Calculated properties

β-Si3N4 (0001) surface with NH2 and NH densities of 6.0 and 6.0 nm⁻², respectively, reaction N-SiH2(NEt2)* + H → N-SiH2(NEtCHMe)* + H2 (hydrogen abstraction by a radical; following N-H* + SiH2(NEt2)2 → N-SiH2(NEt2)* + HNEt2; the grafted Si is bonded to one NH of the surface), 1.50 nm² cell by ωB97M-V//r²SCAN+rVV10 (remark: not checked against measurements; no saddle was found) -> maximum uphill energy along the full pathway through desorption, from any state to any later one 0.20 eV
oxidative attack of CH3C(O)OOH on the Si–H bond of the SiGe model cluster SiH(GeH3)F-H in aqueous solution, 3 further explicit waters, etchant at 1 mol/L, multistep oxidation by LC-ωPBE-D3(BJ)/SMD//B3LYP-D4 (remark: this method missed its lab check) -> free energy of the pre-reaction complex with respect to the isolated reactants at 25 °C 22.2 kJ/mol, Gibbs free energy difference ΔG at 25 °C of transition state 1 (Si-O formation accompanied by H transfer) with respect to the sum of the isolated reactants 35.4 kJ/mol, relative Gibbs energy of the intermediate adduct (25 °C, separated reactants taken as zero) 37.3 kJ/mol, Gibbs free energy of TS2 (H–O formation, Si–H and O–O cleavage, H transfer) relative to the separated reactants at 25 °C 104.6 kJ/mol, relative Gibbs energy of the post-reaction complex (25 °C, separated reactants as zero) -428.7 kJ/mol